Calculated properties

crystal  symmetry  case  method  result
NbMnRuIr  F4̄3m  +1% (111) biaxial strain  PET-OMat-S (machine-learned potential)  wavenumber of the lowest-lying optical phonon at the Brillouin zone centre (negative if imaginary) 153.3 cm⁻¹
Ra₂ZnSeO₆  Fm3̄m  -  PET-MAD-S 1.6 (machine-learned potential)  wavenumber of the lowest-lying optical phonon at the Brillouin zone centre (negative if imaginary) 103.0 cm⁻¹
KLiNb₂O₆  R3m  -  r2SCAN+D3(BJ)-ATM  wavenumber of the lowest-lying optical phonon at the Brillouin zone centre (negative if imaginary) -66.84 cm⁻¹; average high-frequency dielectric constant 4.673; n_avg (long-wavelength limit, mean over directions) 2.162; optical anisotropy Δn (n_e − n_o) -0.118
3C-silicon carbide  F4̄3m  +1% equibiaxial strain in (111), other strain components zero  GFN1-xTB (tight binding)  wavenumber of the lowest-lying optical phonon at the Brillouin zone centre (negative if imaginary) 662.0 cm⁻¹
Hg₂Cd₂Se₃Te  Pm  -  SG4  wavenumber of the lowest-lying optical phonon at the Brillouin zone centre (negative if imaginary) 20.42 cm⁻¹
B₃PAsSb  Cm  uniaxial strain ε = -0.8% along [100]  DFT (PBEsol)  wavenumber of the lowest-lying optical phonon at the Brillouin zone centre (negative if imaginary) 145.4 cm⁻¹; κ_l,avg (300 K) 157.4 W/m·K; average lattice thermal conductivity of the isotopically pure crystal at 300 K 180.2 W/m·K
Rb₃O₄F  I4/mmm  -  HSEsol  wavenumber of the lowest-lying optical phonon at the Brillouin zone centre (negative if imaginary) -79.66 cm⁻¹
MgHg₂BeTe₄  P4̄m2  -  DFT (r2SCAN)  wavenumber of the lowest-lying optical phonon at the Brillouin zone centre (negative if imaginary) 23.21 cm⁻¹
MgCdZn₂S₄  Amm2  -  DFT (r2SCAN)  wavenumber of the lowest-lying optical phonon at the Brillouin zone centre (negative if imaginary) 55.20 cm⁻¹; average high-frequency dielectric constant 4.995; n_avg (long-wavelength limit, mean over directions) 2.235
RuNiCuAl2  I4mm  -  SevenNet-l3i5 (machine-learned potential)  wavenumber of the lowest-lying optical phonon at the Brillouin zone centre (negative if imaginary) 113.1 cm⁻¹
lithium hexafluorotitanate  P3̄1m  -  PET-MAD-S 1.6 (machine-learned potential)  wavenumber of the lowest-lying optical phonon at the Brillouin zone centre (negative if imaginary) 174.0 cm⁻¹
InGa₂NAs₂  Imm2  under +1.12% shear between [100] and [001]  DFT (PBEsol)  wavenumber of the lowest-lying optical phonon at the Brillouin zone centre (negative if imaginary) 54.27 cm⁻¹